Calculated properties

initially clean Al(110) with 2.2 Br atoms added per nm², recoil ejection of AlBr from the surface, single trajectory, recoil energy 2.786 eV, whole AlBr group kicked along the outward surface normal, 7 Al–Al bonds to the surface, group's Al atom 2.31 Å below the topmost atom, 0.90 nm² cell, 0 K / r2SCAN molecular dynamics / backward pull on the AlBr unit 23.44 fs into the trajectory 1.15 eV/Å / backward pull on the AlBr unit 50.71 fs into the trajectory 1.32 eV/Å / backward pull on the AlBr unit 81.88 fs into the trajectory 1.07 eV/Å / backward pull on the AlBr unit 120.84 fs into the trajectory 0.70 eV/Å / backward pull on the AlBr unit 167.59 fs into the trajectory 0.52 eV/Å / backward pull on the AlBr unit 233.82 fs into the trajectory 0.17 eV/Å